First-principles data

Within DFT-PBEsol, sulfur substituting for iodine (2-fold site) in rhombohedral KYIn₂I₆ [R3, #146] (substitution level 1/18) is found to have a total magnetic moment per cell of 0.997 μ_B and a largest single-site spin moment (m_max) of 0.215 μ_B.
Magnesium substituting for nickel (site 1 of 2) in rhombohedral SrNi₄O₈ [R3̄m, #166] (x_Mg = 6.25%) was studied in HSE03, where its total magnetic moment per cell equals 6 μ_B and its largest single-site spin moment (m_max) equals 1.669 μ_B.
Within DFT (LDA), the (1 1 0) face of tetragonal LaYAgAl [P4mm, #99] (5.0 Å thick film) is found to have a theoretical VBM–CBM gap of 0.00 eV.
Within DFT-PBEsol, tetragonal Y₄InSe₃ [I4/mmm, #139] is found to have a heat of formation of -1.52 eV atom⁻¹.
Within DFT (LDA), a sheet of TaSe2 [P-6m2] (1 layer) (remark: doubtful: it includes the strain energy of another functional's geometry) is found to have a heat of formation of -0.74 eV atom⁻¹.
monoclinic Cu₂MgTiSTe₃ [Cm, #8] was studied in DFT-HSE06, where its average volume per atom equals 26.3 Å^3/atom.
A neutral vacant selenium site (site 2 of 3) in monoclinic Cr₇Se₈ [C2/m, #12] (30 atoms/cell) was studied in mBEEF, where its average DOS within approximately ±0.4 eV of the Fermi level equals 0.440 states/eV per atom, its spin polarisation near the Fermi level equals 6.81 %, its total magnetic moment per cell equals 8.401 μ_B and its largest single-site spin moment (m_max) equals 3.949 μ_B.
Within DFT-HSE06, monoclinic NaBiHf₂O₆ [C2/m, #12] is found to have a theoretical largest gap near E_F of 4.327 eV and a theoretical HOMO-LUMO energy gap ΔE_HL of 4.327 eV.
A two-dimensional (2D) nanosheet of Sn₃CuO₄ was studied in DFT-HSE06, where its average DOS within approximately ±0.4 eV of the Fermi level equals 0.085 states/eV per atom.
Within DFT-r2SCAN, zirconium substituting for titanium (site 2 of 2) in hexagonal Ti₄GaC₂Se [P6̄m2, #187] (substitution level 1/16) is found to have an average DOS within approximately ±0.4 eV of the Fermi level of 0.322 states/eV per atom.
Within vdW-DF2, rhombohedral Cu₂MoCl₆ [R3, #146] (remark: doubtful: it includes the strain energy of another functional's geometry) is found to have a heat of formation of -0.97 eV atom⁻¹.
Within DFT (LDA), a neutral vacant aluminum site in tetragonal CaGa₃Al [I4mm, #107] (25 atoms/cell) is found to have an average DOS within approximately ±0.4 eV of the Fermi level of 0.332 states/eV per atom.